{"formula": "CoAuSn4", "sg": "P4/mmm", "xc": "r2SCAN meta-GGA", "unscreened free-carrier plasma energy ħω_p [eV]": 5.07, "lowest plasmon energy [eV]": 14.24, "plasmonic quality factor −ε1/ε2 at 633 nm": 0.02, "opaque-surface solar absorptance α_sol [%]": 36, "T_vis of a 10 nm film [%]": 14, "width of the photon-energy range with hyperbolic dispersion [eV]": 0.00}
{"formula": "Sr4Ca4Mg", "sg": "I4/mmm", "xc": "r2SCAN meta-GGA", "unscreened free-carrier plasma energy ħω_p [eV]": 3.00, "lowest bare plasma energy over all polarisations [eV]": 2.92, "lowest plasmon energy [eV]": 8.22, "plasmonic quality factor −ε1/ε2 at 633 nm": 1.8, "opaque-surface solar absorptance α_sol [%]": 29, "T_vis of a 10 nm film [%]": 62}